compound; space group; theory; E_form [eV atom⁻¹]
F36MgPt6Sr4Zn; #1; r²SCAN0; -2.55
Cu12Ge5PoSe24Zn6; #5; HSE06; -0.45
hafnium(IV) nitride; #12; r²SCAN; -1.88
HfPt4; P4/m; r²SCAN; -0.91
AcO; P3m1; r²SCAN+rVV10; -3.00
LaGaN; P4/nmm; LDA; -1.10
Nb15O37; Fmmm; r²SCAN; -2.87
Ge5MoNb4Sb5; #85; r²SCAN; -0.29
Rb2ZnMn2Se4; Ibam; r²SCAN; -1.17
costibite CoSbS; Pmn21; r²SCAN; -0.36
Zn15PdSn8O32 (zinc palladium tin oxide); #12; HSEsol; -1.60
TlInF4 (thallium indium fluoride); #11; r²SCAN+rVV10; -2.57
Al17C18SiZr36; #187; r²SCAN; -0.75
InAlO3 (indium aluminum oxide); #160; r²SCAN; -2.54
Ca4HfN4 (calcium hafnium nitride); #63; r²SCAN; -1.19
H2N3Th2; #166; r²SCAN+D4; -1.19
B12MgSi2; #8; r²SCAN; -0.05
KPtGa6 intermetallic; #129; r²SCAN; -0.36
MgMn4N5 (magnesium manganese nitride); #166; r²SCAN; -0.68
B3LiNaSi; #164; r²SCAN; -0.09
AsGa38N37; #143; r²SCAN; -0.61
CdGe3Se4; #160; r²SCAN+rVV10; -0.31
In3AlO6; Pnma; r²SCAN; -2.14
Mn2Ti3O8; P4332; HSE06; -2.85